Calculated properties

Ag in place of one Ti atom 0.4 Å below the Si/Ti-terminated TiSi(210) surface (axes b < c < a) was studied in rev-vdW-DF2, where its height of the silver atom over the uppermost atoms of the pristine surface equals -0.29 Å, its Ag displacement from the ideal lattice site equals 0.17 Å, its nearest Ag–Si separation equals 2.51 Å, its Ag Bader charge equals -0.27 e and its maximum host-atom displacement equals 0.08 Å.